Simulation summary

Calculations on RuY2B10 (Pbam) with r2SCAN meta-GGA yield an elastic constant (C11) of 348 GPa, an elastic constant (C12) of 175 GPa, an elastic constant (C13) of 46.1 GPa, an elastic constant (C22) of 347 GPa, an elastic constant (C23) of 47.0 GPa and an elastic constant (C33) of 446 GPa. Calculations on LiBO2 (P21/c) with r2SCAN meta-GGA yield an elastic constant (C44) of 26.0 GPa, an elastic constant (C55) of 20.4 GPa, an elastic constant (C66) of 110 GPa, an elastic constant (C15) of 21.3 GPa, an elastic constant (C25) of 5.2 GPa and an elastic constant (C35) of -8.0 GPa. Calculations on Ag2NiAlF7 (Imma) with r²SCAN+U yield an elastic constant (C11) of 143 GPa, an elastic constant (C12) of 72.7 GPa, an elastic constant (C13) of 59.3 GPa, an elastic constant (C22) of 136 GPa, an elastic constant (C23) of 70.7 GPa and an elastic constant (C33) of 112 GPa. With r2SCAN meta-GGA, we obtain for Ca3TlN (Pm-3m) an elastic constant (C11) of 94.2 GPa, an elastic constant (C12) of 32.5 GPa and an elastic constant (C44) of 43.7 GPa. With r²SCAN+rVV10, we obtain for PtK2As2 (Cmcm) an elastic constant (C44) of 18.6 GPa, an elastic constant (C55) of 8.9 GPa and an elastic constant (C66) of 17.4 GPa. Calculations on LaRu2GeAs (I4mm) with r2SCAN meta-GGA yield an elastic constant (C11) of 249 GPa, an elastic constant (C12) of 104 GPa, an elastic constant (C13) of 77.5 GPa, an elastic constant (C33) of 162 GPa, an elastic constant (C44) of 73.2 GPa and an elastic constant (C66) of 104 GPa. With r2SCAN meta-GGA, we obtain for In3Cu2Hf3 (P-62m) an elastic constant (C11) of 184 GPa, an elastic constant (C12) of 71.6 GPa, an elastic constant (C13) of 99.1 GPa, an elastic constant (C33) of 146 GPa and an elastic constant (C44) of 87.7 GPa. With r2SCAN meta-GGA, we obtain for La4Y11S22 (C2/m) an elastic constant (C46) of -4.7 GPa. Calculations on RbAsO2 (Pbcm) with r2SCAN meta-GGA yield an elastic constant (C44) of 26.6 GPa, an elastic constant (C55) of 4.7 GPa and an elastic constant (C66) of 3.7 GPa. With r2SCAN meta-GGA, we obtain for PtRh2V3 (P4/mmm) an elastic constant (C11) of 433 GPa, an elastic constant (C12) of 78.6 GPa, an elastic constant (C13) of 169 GPa, an elastic constant (C33) of 395 GPa, an elastic constant (C44) of 130 GPa and an elastic constant (C66) of 49.3 GPa. Calculations on SrMg2Ni9 (R-3m) with r2SCAN meta-GGA yield an elastic constant (C11) of 207 GPa, an elastic constant (C12) of 91.4 GPa, an elastic constant (C13) of 80.6 GPa, an elastic constant (C33) of 253 GPa, an elastic constant (C44) of 62.6 GPa and an elastic constant (C14) of 10.6 GPa. Calculations on NbVO4 (P21/c) with r²SCAN+U yield an elastic constant (C46) of 11.2 GPa. Calculations on ordered MnTe1.5Se0.5 (Pm) with r²SCAN+rVV10 yield an elastic constant (C46) of 7.1 GPa. With r²SCAN+rVV10, we obtain for C18H22N4O4 (P-1) an elastic constant (C24) of 23.2 GPa, an elastic constant (C25) of -19.0 GPa, an elastic constant (C26) of -36.1 GPa, an elastic constant (C34) of 3.1 GPa, an elastic constant (C35) of 1.9 GPa and an elastic constant (C36) of -3.5 GPa. Calculations on Ir3HoB2 (P6/mmm) with r2SCAN meta-GGA yield an elastic constant (C11) of 481 GPa, an elastic constant (C12) of 132 GPa, an elastic constant (C13) of 208 GPa, an elastic constant (C33) of 354 GPa and an elastic constant (C44) of 138 GPa. Calculations on PdNiTi (C2/m) with r2SCAN meta-GGA yield an elastic constant (C11) of 286 GPa, an elastic constant (C12) of 141 GPa, an elastic constant (C13) of 145 GPa, an elastic constant (C22) of 216 GPa, an elastic constant (C23) of 162 GPa and an elastic constant (C33) of 248 GPa.